{"formula": "orthorhombic Nb4Mn3Fe", "sg": "Pmmm", "case": "biaxial ε_∥ = -1.6%, (010) plane", "xc": "r2SCAN", "density of states within about 0.2 eV of the Fermi level [states/eV per atom]": 0.519, "spin polarisation near the Fermi level [%]": 41.37, "largest spin moment on one atom [μB]": 1.628}